Computed values

InVF2 (R-3m) by r2SCAN+U+rVV10 → density of states at the Fermi energy 0.16 per eV per atom
BaCu2AlSe4 (I222) by r2SCAN+rVV10 → density of states at the Fermi energy 0.48 per eV per atom